Simulation summary

| Compound | Space group | System | Functional | Density of states within about 0.4 eV of the Fermi energy [states/eV per atom] |
|---|---|---|---|---|
| Mo3ReS8 | Pmm2 | -1.5% biaxial strain in the (010) plane | PBE | 0.227 |
| MoV3O8 | Cm | at 12 GPa | PBE+U | 0.308 |